According to SCAN+rVV10, BeHgZn3Te5 in Imm2 has a formation energy from the elements of -0.36 eV atom⁻¹.

At the DFT (PBEsol) level, CoNi3Ag4 in R3m shows a formation energy from the elements of 0.29 eV atom⁻¹.

At the MS-PBEl level, Pb3Ge2O7 in R-3c (remark: doubtful: it includes the strain energy of another functional's geometry) shows a formation energy from the elements of -1.36 eV atom⁻¹.

According to DFT (r2SCAN), Ga2AlAs3 in Cmc21 (Cmc21 order with 44% unlike pairs) has a formation energy from the elements of -0.50 eV atom⁻¹.

At the PET-OMAD-S (machine-learned potential) level, ordered Mg5N2Se0.5S1.5 in P1 shows a formation energy from the elements of -0.99 eV atom⁻¹.

At the r2SCAN+rVV10 level, ordered In0.6Ga0.4As0.2Sb0.8 in R3m shows a formation energy from the elements of -0.21 eV atom⁻¹.

According to TM, AlSH in P-6m2 has a formation energy from the elements of -0.22 eV atom⁻¹.

At the LAK level, Cu4AuIn in C2/m (remark: doubtful: it includes the strain energy of another functional's geometry) shows a formation energy from the elements of 0.01 eV atom⁻¹.

At the DFT (r2SCAN) level, Zr12In2SnBi in Fm-3 shows a formation energy from the elements of -0.31 eV atom⁻¹.

According to MS-B86bl, Hf4CO in Pmm2 (remark: doubtful: it includes the strain energy of another functional's geometry) has a formation energy from the elements of -1.16 eV atom⁻¹.

According to DFT (PBEsol), MoNb2C in Cmcm has a formation energy from the elements of -0.08 eV atom⁻¹.

According to DFT (LDA), TaW3Se8 in P-6m2 (remark: doubtful: it includes the strain energy of another functional's geometry) has a formation energy from the elements of -0.65 eV atom⁻¹.

At the BEEF-vdW level, HfTaV2O6 in R3 (remark: not the ground state; doubtful: it includes the strain energy of another functional's geometry) shows a formation energy from the elements of -2.51 eV atom⁻¹.

According to DFT (r2SCAN), Al5CoPd3Pt in Pmm2 has a formation energy from the elements of -0.84 eV atom⁻¹.

At the rMS-RPBEl level, Cs2PdHg2Cl8 in C2/m (remark: doubtful: it includes the strain energy of another functional's geometry) shows a formation energy from the elements of -0.95 eV atom⁻¹.

According to MACE-MPA-0 (machine-learned potential), Ti2Nb2WRu3 in I4mm has a formation energy from the elements of -0.40 eV atom⁻¹.

At the rev-vdW-DF2 level, In2IBr in C2/m shows a formation energy from the elements of -0.63 eV atom⁻¹.

According to r2SCAN+D3(BJ), Ba5Hg in C2/m has a formation energy from the elements of -0.18 eV atom⁻¹.

At the DFT (r2SCAN) level, LaCuCdAs2 in P3m1 shows a formation energy from the elements of -0.81 eV atom⁻¹.

At the PET-OMat-S (machine-learned potential) level, Cr5Re2 in I4/mmm shows a formation energy from the elements of 0.04 eV atom⁻¹.

According to DFT (PBEsol), SrTiB4 in P6/mmm has a formation energy from the elements of -0.48 eV atom⁻¹.

According to DFT (PBEsol), BaCa4Bi2O2 in Pmm2 has a formation energy from the elements of -1.78 eV atom⁻¹.

At the DFT (PBEsol) level, Rb2BaZn2S4 in P1 shows a formation energy from the elements of -1.21 eV atom⁻¹.

At the PET-MAD-S 1.6 (machine-learned potential) level, Pb3HgTe4 in R-3m shows a formation energy from the elements of -0.40 eV atom⁻¹.

According to MACE-MPA-0 (machine-learned potential), W6PtRh in P4/mmm has a formation energy from the elements of 0.05 eV atom⁻¹.

According to rVV10, CdAsI in P21/m has a formation energy from the elements of -0.43 eV atom⁻¹.

According to SevenNet-0 (machine-learned potential), Ba2I3Br in P-3m1 has a formation energy from the elements of -1.95 eV atom⁻¹.

Experimentally, W2N (Fm-3m) has a formation enthalpy of -71.13 kJ/mol (298 K). According to DFT (PBEsol), ditungsten nitride (W2N) in P-31m has a formation energy from the elements of -0.18 eV atom⁻¹.

According to DFT (r2SCAN), ordered Mg0.5Zn0.5S in P1 (P1 configuration) has a formation energy from the elements of -1.31 eV atom⁻¹.

According to DFT (r2SCAN), HfNb5VN7 in I4mm has a formation energy from the elements of -1.32 eV atom⁻¹.

According to MACE-MPA-0 (machine-learned potential), LuZnPTe in R-3m (remark: doubtful: it includes the strain energy of another functional's geometry) has a formation energy from the elements of -0.83 eV atom⁻¹.

At the DFT (LDA) level, Sn2TeS6 in P-31m (remark: doubtful: it includes the strain energy of another functional's geometry) shows a formation energy from the elements of -0.36 eV atom⁻¹.